zirconium platinum gallium antimonide (Zr₂Pt₂GaSb) (space group I4̄2d) by AM05 (remark: doubtful: it includes the strain energy of another functional's geometry) => formation energy -0.96 eV per atom
strontium cadmium hydride (Sr₂CdH₆) (space group Fm3̄m) by PBEsol => formation energy -0.29 eV per atom
TlLi₂SbO₄ (space group I4̄2m) by PBEsol => formation energy -1.46 eV per atom
cesium rubidium palladium selenide (Cs₃RbPd₂Se₄) (space group C2) by r2SCAN => formation energy -1.06 eV per atom
lead cadmium tin telluride (Pb₃CdSn₂Te₆) (space group Amm2) by r2SCAN => formation energy -0.40 eV per atom
Ti-Nb-Al compound Ti₂NbAl₃ (space group Cmmm) by PBEsol => formation energy -0.39 eV per atom
Mo-Cu-Al compound MoCu₂Al (space group P6₃/mmc) by r2SCAN+D3(BJ)-ATM => formation energy 0.19 eV per atom
Mn-Zn-Ga compound MnZnGa (space group P4/nmm) by r2SCAN-L (remark: doubtful: it includes the strain energy of another functional's geometry) => formation energy -0.08 eV per atom
V-Pt-Al compound V₆PtAl (space group Pm3̄) by r2SCAN => formation energy -0.36 eV per atom
Ti-Nb-Cu-Al compound TiNbCuAl₃ (space group R3m) by LDA => formation energy -0.41 eV per atom
TiPtHg (space group P4/nmm) by HSE06 => formation energy -0.56 eV per atom
indium gadolinium platinum germanide (InGdPtGe₂) (space group I4̄m2) by SevenNet-l3i5 (machine-learned potential) => formation energy -0.48 eV per atom
Ti-Ni-Pd compound Ti₄NiPd (space group Cmmm) by LAK (remark: doubtful: it includes the strain energy of another functional's geometry) => formation energy -0.27 eV per atom
Mg-Sc-Ti compound MgScTi (space group I4mm) by PET-MAD-S 1.6 (machine-learned potential) => formation energy 0.08 eV per atom
NaScSTe (space group Cc) by PBEsol (remark: doubtful: it relaxed to a cell whose proportions differ from the given one's by over 8%) => formation energy -1.37 eV per atom
Ti-Cu-Hg compound Ti₄Cu₃Hg (space group I4/mmm) by RPA@r2SCAN => formation energy 0.01 eV per atom
Ca₂MgSbBi (space group Cmc2₁) by WC => formation energy -0.88 eV per atom
Sr-Au-Al compound SrAu₂Al (space group R3̄m) by LDA => formation energy -0.67 eV per atom
In₅N₄As (space group I4̄m2) by HSE06 => formation energy 0.12 eV per atom
Al3B4N7 (space group R3m) by rSCAN (remark: doubtful: it includes the strain energy of another functional's geometry) => formation energy -1.14 eV per atom
Ir-Au compound IrAu₃ (space group Pm3̄m) by PBEsol => formation energy 0.36 eV per atom
indium gallium aluminum arsenide (In₂Ga₂AlAs₅) (space group Imm2) by LDA (remark: doubtful: it includes the strain energy of another functional's geometry) => formation energy -0.30 eV per atom
indium gallium aluminum arsenide (InGa₂Al₂As₅) (space group I4̄m2) by HSE06 => formation energy -0.49 eV per atom
Sc₂SbSe (space group P6̄m2) by AM05+SOC (remark: doubtful: it includes the strain energy of another functional's geometry) => formation energy -1.26 eV per atom
tantalum titanium germanide (TaTiGe) (space group P6̄2m) by PBEsol => formation energy -0.54 eV per atom
calcium palladium arsenide (Ca₃PdAs₄) (space group Immm) by r2SCAN => formation energy -1.03 eV per atom
Y₂H₂O₂SeS (space group Pm) by r2SCAN+D3(BJ)-ATM (remark: doubtful: it includes the strain energy of another functional's geometry) => formation energy -2.20 eV per atom
Ta2NbSi6 (space group C222) by HSE06 (remark: doubtful: it includes the strain energy of another functional's geometry) => formation energy -0.57 eV per atom
strontium gold silicide (SrAu₂Si₂) (space group I4/mmm) by HSE06 (remark: doubtful: it includes the strain energy of another functional's geometry) => formation energy -0.47 eV per atom
Nb-Pd-Pt compound Nb₆PdPt (space group Pm3̄) by PBEsol => formation energy -0.30 eV per atom
tetragonal LaSeF by r2SCAN+D3(BJ) => formation energy -3.37 eV per atom
Ca-Sc-Ga compound CaScGa (space group P6₃/mmc) by PET-OMat-S (machine-learned potential) => formation energy -0.34 eV per atom